ZrHfO4 in P21/m, (010) surface, 6.9 Å film; MS2 (remark: doubtful: it includes the strain energy of another functional's geometry); specific surface energy: 1.40 J m-2
Ti$_{2}$ZrN$_{3}$ in Immm, (001) surface plane, 4.6 Å film; PET-MAD-S 1.6 (machine-learned potential); specific surface energy: 3.32 J m-2
β-tin-type indium monoantimonide in I-4m2, (100) surface plane, 9.0 Å film; revPBE (remark: doubtful: it includes the strain energy of another functional's geometry); specific surface energy: 0.25 J m-2
ordered In$_{0.25}$Al$_{0.75}$N in P3m1, (11-20) surface plane, 8.0 Å film; PET-OMAD-S (machine-learned potential); specific surface energy: 1.77 J m-2
lanthanum aluminum germanide in I4$_{1}$md, (110) surface plane, 4.6 Å film; GGA-PBEsol; specific surface energy: 1.14 J m-2
cubic stannous telluride, (110) surface plane, 9.1 Å film; r²SCAN; specific surface energy: 0.21 J m-2
Li2Bi2Se3S in Imm2, (100) surface, 5.6 Å film; PET-OMAD-S (machine-learned potential); specific surface energy: 0.16 J m-2
SnGa$_{3}$ in Cm, (010) surface plane, 5.2 Å film; GGA-PBE; specific surface energy: 0.37 J m-2
Nb2WCN2 in P3m1, (11-20) surface, 4.4 Å film; GGA-PBE; specific surface energy: 3.04 J m-2
Pt$_{2}$LaSi$_{2}$ in P4/nmm, (110) surface plane, 6.4 Å film; r²SCAN; specific surface energy: 1.34 J m-2
Cu3Sn in P63/mmc, (0001) surface, 6.3 Å film; PET-MAD-S 1.6 (machine-learned potential); specific surface energy: 1.07 J m-2
CoNi2Si6 in Immm, (100) surface, 3.8 Å film; r²SCAN; specific surface energy: 1.59 J m-2
ZnMg$_{2}$O$_{3}$ in Immm, (010) surface plane, 4.3 Å film; rigid-ion Morse (force field); specific surface energy: 1.06 J m-2
Cr$_{2}$MoSi$_{6}$ in C222, (001) surface plane, 6.4 Å film; PET-OMat-S (machine-learned potential); specific surface energy: 1.75 J m-2
Hf$_{3}$C$_{2}$N in I4/mmm, (001) surface plane, 13.7 Å film; GGA-PBE (remark: doubtful: it includes the strain energy of another functional's geometry); specific surface energy: 1.79 J m-2
ordered Mg$_{0.25}$Cd$_{0.75}$O in Amm2, (010) surface plane, 8.6 Å film; LDA (remark: doubtful: it includes the strain energy of another functional's geometry); specific surface energy: 0.93 J m-2